Computed values

calcium selenide [R3m], in the SrSe lattice by evGW0@r2SCAN → calculated energy band gap 3.63 eV; vs measured: unstrained CaSe (NaCl type, Fm-3m): band gap 3.85 eV (single crystal, 2 K, indirect, X conduction band to Gamma valence band)
HfTiW [Imma] by vdW-DF3-opt2 → mean density of states in a window of roughly ±0.2 eV centred on EF 1.555 states/eV per atom